substrate-free film comprising 5 (111) cation planes of the cubic HfO2 crystal (P-43m), at -1.5% biaxial strain, bare, held to its symmetry by r2SCAN+rVV10 (remark: not checked against measurements; keeps its phase only while its symmetry is held) → surface excess stress parallel to the cell edge of length 7.05 Å (positive values indicate tension) 5.79 N/m, surface stress f_⊥ (perpendicular to the 7.05 Å cell edge, positive for tension) 5.78 N/m, absolute off-diagonal component of the surface stress tensor, with one axis along the 7.05 Å cell edge 0.01 N/m